Computed values

| formula | symmetry | case | functional | remark | ballistic conductance per width (Fermi level shifted by -0.2 eV) [G₀/nm] | ballistic conductance per width (Fermi level shifted by -0.1 eV) [G₀/nm] | ballistic conductance per width (Fermi level shifted by +0.1 eV) [G₀/nm] | ballistic conductance per width (Fermi level shifted by +0.2 eV) [G₀/nm] |
|---|---|---|---|---|---|---|---|---|
| TiSi2 | Fddd | free-standing 1.24 nm thick (010) film, with a the shortest axis and c the longest, 18 atomic layers, both faces Si-terminated and cut 0.72 Å above the next Ti layer, with 4.9 Cl atoms/nm² adsorbed in an ordered layer on the top face, 300 K, current along [10-1] | r2SCAN | not checked against measurements | 6.25 | 5.96 | 5.21 | 5.02 |